DFT results

[r2SCAN+rVV10] polar orthorhombic (Pca21) HfO2 with Ca on 3.12% of the cation sites and Mo on 3.12% of the cation sites, stress-free, one quasi-random Hf30CaMoO64 cell: average Bader charge of Ca = 1.58 e, average Bader charge of Hf = 2.73 e, average Bader charge of Mo = 2.85 e, average Bader charge of O = -1.35 e
[r2SCAN+rVV10] antipolar Pbca phase of Hf0.75Zr0.25O2 with Ca substituted on 3.12% of the cation sites and 1.56% of the O sites vacant for charge compensation, fully relaxed, single Hf23Zr8CaO63 SQS: average Bader charge of Ca = 1.58 e, average Bader charge of Hf = 2.73 e, average Bader charge of Zr = 2.69 e, average Bader charge of O = -1.36 e